Formula	Space group	System	lab value	Theory	Remark	Result
InS	P-6m2	sheet, 1 layer	-	LDA	-	ionization potential 6.56 eV
(10-10) layered hexagonal AlN surface	-	thickness t = 17.2 Å	-	r²SCAN	-	average nearest-neighbor distance ⟨d<sub>NN</sub>⟩ 1.889 Å; film thickness t from the outermost nuclear positions 15.25 Å; shortest interatomic distance 1.856 Å
3C-SiC	F-43m	N substituting for C, 1 in 16	-	RPBE	doubtful: it includes the strain energy of another functional's geometry	substitutional energy -0.29 eV
ZnSiN<sub>2</sub>	#160	Ga<sub>Si</sub>, site fraction 1/7	-	rev-vdW-DF2	doubtful: it includes the strain energy of another functional's geometry	substitutional energy 0.92 eV
In3GaSe3S	P3m1	Sb substituting for S, under -3% of biaxial strain in the (0001) plane (on the ordered crystal's own axes), 1 in 4	-	PBE+D3(BJ)	doubtful	total spin magnetic moment of the cell 0.328 μ_B; maximum atom-resolved spin moment 0.029 μ_B
(11-20) hexagonal MoP surface	-	thickness t = 8.1 Å	-	GGA-PBE	-	work function φ 4.56 eV
(11-20) Ru<sub>2</sub>RhCo<sub>2</sub> surface	#160	thickness t = 6.5 Å	-	r²SCAN	doubtful: it includes the strain energy of another functional's geometry	surface energy per unit area 2.58 J/m²
PdPb2	I4/mcm	(101) surface, 11.1 Å film	-	GGA-PBEsol	-	work function φ 4.08 eV
Sb4S3Te3	P-1	-	-	HSE06	doubtful: the step to a band edge, which was taken from another method's bands, may not hold here	calculated E<sub>gap</sub> (HOMO-LUMO) 0.000 eV
SnSiO4	Cmmm	(010) surface, 9.7 Å film	-	LAK	doubtful: it includes the strain energy of another functional's geometry	surface energy per unit area 1.54 J/m²
(110) AlCu surface	#123	thickness t = 15.8 Å	-	GGA-PBEsol	-	DOS near E<sub>F</sub> (about ±0.2 eV) 0.303 states/eV per atom
Si<sub>5</sub>C<sub>4</sub>Ge	#8	-	-	r²SCAN+SOC	-	DOS near E<sub>F</sub> (about ±0.4 eV) 0.076 states/eV per atom
Ge<sub>3</sub>Si<sub>3</sub>N<sub>8</sub>	#166	V<sub>Ge</sub>[0] (4-fold site), 28-atom simulation cell	-	r²SCAN	doubtful	total spin magnetic moment of the cell 2 μ_B
(100) YCuCoP<sub>2</sub> surface	#119	thickness t = 5.8 Å	-	GGA-PBEsol	doubtful: it includes the strain energy of another functional's geometry	surface energy per unit area 1.71 J/m²
Ni3In2Sb2	Cm	(010) surface, 10.2 Å film	-	GGA-PBE	-	DOS near E<sub>F</sub> (about ±0.2 eV) 0.595 states/eV per atom
BiSb<sub>3</sub>Te<sub>6</sub>	#6	-	Bi0.5Sb1.5Te3 (alloy, R-3m): bulk modulus 43.7 GPa (initial sample before powdering, 4 mass% excess Te, ultrasonic)	PET-OMat-S+D3(BJ) (machine-learned potential)	-	bulk modulus B 30 GPa
(10-10) NiAs-type SnCu surface	-	thickness t = 10.7 Å	-	r²SCAN	-	work function φ 4.48 eV
(100) kesterite Ag<sub>2</sub>ZnSiSe<sub>4</sub> surface	-	thickness t = 12.0 Å	-	GGA-PBE	-	surface energy per unit area 0.35 J/m²
TaS<sub>2</sub>	-	free-standing 2D crystal	-	optB88-vdW	-	average two-dimensional elastic modulus E<sub>2D</sub> 108.9 N/m
AlGa<sub>3</sub>PAs<sub>2</sub>Sb	#1	P<sub>i</sub>[0], 32-atom simulation cell	-	GGA-PBEsol	-	total spin magnetic moment of the cell 1 μ_B; maximum atom-resolved spin moment 0.179 μ_B
Ca<sub>4</sub>Te<sub>3</sub>Se	#221	-	-	GGA-PBEsol	-	average electron effective mass 0.34 m0
Ti<sub>2</sub>Si<sub>3</sub>C<sub>5</sub>	#156	Nb<sub>Ti</sub> (site 1 of 2), with 25% niobium	-	GGA-PBE	-	a-axis lattice constant 3.187 Å; c-axis length 13.26 Å; mean distance between the dopant and its 4 nearest neighbours 2.062 Å; volume change per atom 0.960 %
Pt<sub>3</sub>In<sub>7</sub>	#229	Ga<sub>In</sub> (7-fold site), with 7.14% gallium	-	r²SCAN	-	a-axis lattice constant 9.467 Å; mean distance between the dopant and its 7 nearest neighbours 2.833 Å; volume change per atom -1.542 %
Bi<sub>2</sub>InSbTe<sub>6</sub>	#6	free-standing 2D crystal, number of layers: 2	-	r²SCAN+D3(BJ)	doubtful	ionization potential 5.45 eV